Within HISS, a Si dangling bond (backed by two Ge and one O) with added Cl near the interface of HfO2/SiO2 on Si0.75Ge0.25(001) strained to Si (0.4 Å into the Si0.75Ge0.25 from interface 4, the lower (001) face of Si0.75Ge0.25 against SiO2) (remark: one site in one model; shallow levels aren't counted; a lower structure may be missing) is found to have a defect charge q stable over the whole Si0.75Ge0.25 bandgap of 0.00 e.